We ran HSE06 on S on O's site next to Y on Hf's site in monoclinic HfO2 in P21/c (in its lowest form at each charge) (remark: not checked against measurements) and found that its Fermi level above EV at which the stable charge state changes between +1 and -1, for a hydrostatic volume change of -1.5% is 2.264 eV, its Fermi level above EV at which the stable charge state changes between +1 and -1, for a hydrostatic volume change of +1.5% is 2.385 eV, its (+1/-1) charge transition level above the VBM at -2% biaxial strain in the (001) plane is 2.540 eV, its (+1/-1) charge transition level above the VBM at +2% biaxial strain in the (001) plane is 2.218 eV, its ε(+1/-1) − E_VBM under [100] uniaxial stress at -1% strain is 2.286 eV and its ε(+1/-1) − E_VBM under [100] uniaxial stress at +1% strain is 2.365 eV.

We ran HSE06 on monoclinic (P21/c) ZrO₂ with Al on 6.25% of cation sites and H on 3.12% of anion sites (stress-free, one quasi-random Zr30Al2O62H2 cell) (remark: not checked against measurements) and found that its ε∞ (mean) is 4.46.

We ran HSE06 on substitutional bismuth on the arsenic site in Al₈SbAs₇ in F-43m, no. 216 (an ordered alloy, on the 4b site with 4 Al neighbours at a mean 2.48 Å) and found that its dNN(Bi–Al) at q = 0 is 2.65 Å and its off-center displacement of Bi (charge state 0) is 0.00 Å.

We ran harmonic transition-state theory on r²SCAN+rVV10//rev-vdW-DF2 on the reaction CuI* + Zn* → ZnI* + Cu* on Cu(111) (remark: the same calculation in rev-vdW-DF2 missed its lab check on barriers; no saddle, and the path may rise further) and found that its log10 of the forward reaction rate per site in s⁻¹ at unit coverages and 200 °C is 10.4.

When the reaction Rh(Me-amd)(CO)* → Rh(Me-amd)* + CO* on Si-terminated MnP-type RhSi(011) (axes b < a < c) precovered with 15.2 Si per nm² (1.58 nm² cell, Me-amd: N,N'-dimethylacetamidinate) is calculated with rev-vdW-DF2 (remark: this method puts whole depositions too far uphill; the surface itself rearranges; an adsorbed state may be short-lived), the reaction energy E_rxn, non-interacting separate adsorbates is 0.65 eV.

When substitutional lithium on the aluminum site in AlN (net spin 2 μB at charge 0 and 1 μB at charge -1) is calculated with HISS (remark: from an extrapolated curve; such barriers missed their lab check, and real ones can be far lower), the classical hole-capture energy barrier from the crossing of the configuration-coordinate curves, initial charge -1 is 0.13 eV.

We ran RPBE//rev-vdW-DF2 on the reaction Ru(dmbd)(CO)3* → Ru(CH3C(CH2)C(CH2)CH2)(CO)3* + H* on Al-terminated RuAl(100) precovered with 1.2 dmbd per nm² (1.61 nm² cell, dmbd: 2,3-dimethylbutadiene) (remark: the barrier may be far too high, as the path may not begin at the reactant's lowest pose; the reactant is unbound in this method, so this means little) and found that its reaction barrier measured from the adsorbed reactant is 1.97 eV.

When chlorine substituting for oxygen in amorphous InGaZnO₄ generated with a cooling rate of 3 K/ps (mean over sites) is calculated with DD-PBE0 (remark: a learned potential made the glass; not checked against measurements; some of the neutral vacancies are shallow in r2SCAN, and may ionise in a larger cell), the Fermi level, counted upwards from the conduction band minimum, at which the ion takes two electrons and parts into a neutral O vacancy and a distant ion (charge +1) is 0.11 eV.

We ran transition-state theory on HSE06-D3(BJ)//r²SCAN+rVV10 on the reaction N-SiH2(NEt2)* + NH3 + NH3 → N-SiH2(NH2)* + HNEt2 + NH3 (co-reactant's ligand exchange; following N-H* + SiH2(NEt2)2 → N-SiH2(NEt2)* + HNEt2; the grafted Si is bonded to one NH of the surface) on β-phase Si₃N₄(0001) at coverages of 6.0 NH₂ nm⁻² and 6.0 NH nm⁻² (1.50 nm² cell) (remark: r2SCAN+rVV10 missed its lab check on barriers) and found that its common logarithm of the rate coefficient in s⁻¹ for reaction from the adsorbed state at T = 100 °C is -7.0, its common logarithm of the rate coefficient in s⁻¹ for reaction from the adsorbed state at T = 200 °C is -3.9, its common logarithm of the rate coefficient in s⁻¹ for reaction from the adsorbed state at T = 300 °C is -1.8 and its common logarithm of the rate coefficient in s⁻¹ for reaction from the adsorbed state at T = 400 °C is -0.4.

We ran PBEsol ΔSCF on r²SCAN+rVV10 geometries on a surface Rh atom (bonded to 9 Rh, and to C and Cr of the adsorbate; level with the adsorbate-free surface's top heavy atom; one of 3 alike) beside reacted Cr(CO)6 (split into C4CrO4 (on Rh) and 2 × CO (on Rh)) on adsorbate-free Rh(111) (coverage 1.01 per nm²) (remark: its lab check passed, but had no case like this; other products may be lower) and found that its BE(Rh 3d5/2) relative to the Fermi edge with single-line experimental calibration is 307.23 eV and its Rh 3d5/2 core-level shift with respect to the substrate line is 0.01 eV.

We ran RPBE//rev-vdW-DF2 on the reaction Ru(cymene)(chd)* → Ru(chd)* + cymene* on Ru(10-11) (chd: 1,3-cyclohexadiene, cymene: p-cymene) (remark: the program warned about an electronic state; the path may rise further; only an estimate, as no saddle converged; the reactant is unbound in this method, so this means little) and found that its reaction barrier measured from the adsorbed reactant is 1.03 eV.

We ran PW6B95-D3(BJ)//ωB97X-D3(BJ) on the ligand redistribution TaI₅(g) + SiCl₄(g) → TaClI₄(g) + SiCl₃I(g) (remark: not checked against measurements) and found that its 298 K reaction enthalpy is 7.0 kJ mol⁻¹.